Computed values

With r²SCAN, we obtain for an L1_2-type Al3Lu(111) slab with one Cl atom adsorbed in each surface supercell (surface unit cell of area 120 Å²) an average Al–Cl bond length between deposited atoms and the substrate of 2.41 angstrom and an average Lu–Cl bond length between deposited atoms and the substrate of 2.59 angstrom. With r²SCAN, we obtain for the Al termination of CsCl-type RuAl(100) with atomic Cl adsorbed at a coverage of one atom per cell (surface unit cell of area 142 Å²) an average Al–Cl bond length between deposited atoms and the substrate of 2.21 angstrom. Calculations on the Al termination of CsCl-type NiAl(100) with atomic Cl adsorbed at a coverage of one atom per cell (surface unit cell of area 131 Å²) with r²SCAN yield an average Al–Cl bond length between deposited atoms and the substrate of 2.17 angstrom.